When CaY$_2$Mg$_5$ (I4/mmm) is calculated with r2SCAN, the Ca-3d N(E$_F$) per eV per Ca atom is 1.02 and the Y-4d N(E$_F$) per eV per Y atom is 1.16.